First-principles data

r2SCAN-D4//ωB97X-D3(BJ) gives the gas-phase dissociation HNEt2 → CH3CH2NHCH2 + CH3 (parent molecule: diethylamine) (remark: not checked against measurements) a bond dissociation energy at 0 K of 3.11 eV.
r2SCAN-D4//ωB97X-D3(BJ) predicts that the gas-phase dissociation SnH(OMe)2 → SnH(OMe) + OCH3 (remark: not checked against measurements) has a bond dissociation energy at 0 K of 1.77 eV.
r2SCAN-D4//ωB97X-D3(BJ) gives the gas-phase dissociation SiF2(OiPr) → SiF(OiPr) + F (remark: not checked against measurements) a bond dissociation energy at 0 K of 4.77 eV.
B2GP-PLYP-D3(BJ)//ωB97X-D3(BJ) gives the gas-phase dissociation SeO2F → SeO2 + F (remark: not checked against measurements) a bond dissociation energy at 0 K of 1.60 eV.